Computed values

crystal  system  theory  remark  net Ru deposition per ALD cycle at 100 °C [atoms/nm²]  net Ru deposition per ALD cycle at 200 °C [atoms/nm²]  net Ru deposition per ALD cycle at 300 °C [atoms/nm²]
thermal ALD of Ru on Ru(101̄1) using Ru(dmbd)(CO)₃ and N₂H₄  doses: 10 Pa for 2 s then 100 Pa for 10 s, with 5 s purges, dmbd: 2,3-dimethylbutadiene  a mean-field microkinetic model on rev-vdW-DF2 (worse than guessing on published processes)  this model missed its lab check; the precursor already loosens a ligand as it lands; the model has no sink for the precursor's carbon, so any that stays limits growth; no growth of Ru, with solid C favoured; that may be false, as this functional puts deposition too far uphill  0.00  0.00  0.00